First-principles data

Q: What does DD-PBE0 give for Pb3O2Br2 [C2/m]?
A: The computed min. direct gap is 2.289 eV.

Q: What does r²SCAN give for Ta₄IrMg₃ [Pmmm]?
A: The DOS near E_F (about ±0.2 eV) is 0.718 states/eV per atom.

Task: estimate the GGA-PBEsol result for FeCo₃Ge [Cmcm] (under 6 GPa pressure).
Answer: mean atomic volume 10.8 Å^3/atom

Q: What does LAK give for Sn4SiGe3 [R3m] (+1.5% uniaxial strain along [0001])?
A: The mean atomic volume is 30.5 Å^3/atom.

Task: estimate the r²SCAN+D3(BJ) result for SrSb₄O₆Br₂ [I4/mmm].
Answer: electron band mass 0.34 m0

Task: estimate the GGA-PBEsol result for Ba₂Si₃O₈ (dibarium trisilicate) [P2₁] ((001) biaxial strain, ε = -1.5%) (remark: doubtful: the cell isn't fully relaxed).
Answer: computed bandgap energy 4.65 eV

Q: What does vdW-DF-cx give for Sr3HfTiO7 [I4mm] (remark: doubtful: it includes the strain energy of another functional's geometry)?
A: The formation enthalpy is -3.38 eV/atom.

Q: What does MS1 give for In₂Pb₃S₃Te₃ [R3m]?
A: The computed bandgap energy is 0.00 eV.